First-principles data

crystal	symmetry	case	theory	remark	result
Co₁₂NbTaTi₂	P4/mmm	-	SevenNet-0 (machine-learned potential)	-	lowest optical phonon at the zone centre (negative if imaginary) 95.77 cm⁻¹
Ge₆SSe₄Te	Cm	pressurized to 4.5 GPa	r2SCAN meta-GGA	-	calculated band gap 0.2 eV
FeMnCsCl₆	P3̄1c	-	HSE12s	not the ground state	calculated band gap 3.2 eV
Mo₄ZrHfO₁₆	Pm	+0.8% equibiaxial strain in (001)	GGA-PBEsol	-	calculated smallest direct gap 3.385 eV
Lu₄CO₃	Cmmm	-	SevenNet-0 (machine-learned potential)	without LO-TO splitting	highest zone-center phonon frequency 475 cm-1
Ga₄N₂PAs	Cm	-	r2SCAN meta-GGA	-	lattice constant a 13.35 Å; lattice constant b 3.544 Å; lattice constant c 6.169 Å; density 5.297 g/cm³; mean distance to the nearest neighbour 2.081 Å; β of the conventional cell 117.5 °
VNb₂Ta₂N₅	P6̄m2	-	PET-OMAD-S (machine-learned potential)	-	formation energy -1.3 eV/atom
NbTaC₂	P6̄m2	-	WC	-	density of states within about 0.2 eV of the Fermi level 0.404 states/eV per atom
Mg2NiO4	Cmmm	-	r2SCAN meta-GGA	doubtful	hole mass (harmonic mean over directions) 2.674 m_e
SnNi₂Co	P4/mmm	in the RhNi₂Sn lattice	TASK	-	net magnetic moment 0.6 μB/atom
zinc blende BeTe	-	-	MACE-MPA-0 (machine-learned potential)	-	volume 23 Å³/atom
Mn₂La	Fd3̄m	-	r2SCAN+SOC	not the ground state	density of states within about 0.2 eV of the Fermi level 1.108 states/eV per atom; largest spin moment on one atom 3.658 μB; largest orbital moment on one atom, in size 0.020 μB
AlCsAsH	P3m1	+2.4% equibiaxial strain in (0001)	HSE06 hybrid DFT	-	strain normal to the (0001) plane -1.715 %
CoTi₃Hf₃Sb₂	P6̄2m	-	PET-OMat-S (machine-learned potential)	-	shear modulus (Hill average) 57.49 GPa; Young's modulus (Hill average) 148.2 GPa; elastic constant C11 201.3 GPa; elastic constant C12 90.36 GPa; elastic constant C13 77.61 GPa; elastic constant C33 164.8 GPa
Au₄Mn	C2/m	-	GGA-PBEsol	not the ground state	mean distance from the Mn site to its 12 nearest neighbours 2.843 Å
Ti₂TaNbO₈	C222	-	DFT-LDA	doubtful: it includes the strain energy of another functional's geometry	formation energy -3.2 eV/atom
AlBiB₂O₆	C2	[100]–[010] shear strain: +3.38%	GGA-PBEsol	-	mean distance to the nearest neighbour 1.481 Å; shortest distance from B to its first shell of neighbours 1.344 Å; longest distance from B to its first shell of neighbours 1.409 Å
Ni₄VZr₂Si₄	Imm2	-	HSE06 hybrid DFT	-	net magnetic moment 0.1 μB/atom
Mg₂NCl	P6̄m2	-	r2SCAN meta-GGA	doubtful: it includes the strain energy of another functional's geometry	formation energy -0.6 eV/atom
BiAuCa	P6₃/mmc	-	SevenNet-0 (machine-learned potential)	-	formation energy -0.7 eV/atom
Co₆HfGe₆	P6/mmm	-	r2SCAN meta-GGA	-	formation energy -0.2 eV/atom
Ga₃InPSb₃	Amm2	-1.5% equibiaxial strain in (100)	HSE06 hybrid DFT	-	calculated band gap 0.6 eV
W₂HfS₈	P3̄m1	-	r2SCAN+D3(BJ)	doubtful	hole mass (harmonic mean over directions) 0.775 m_e
V5W3Pd4	I4mm	I4mm order with 33% unlike pairs	AM05	doubtful: it includes the strain energy of another functional's geometry	energy relative to the I4mm order with 50% unlike pairs -29.35 meV/atom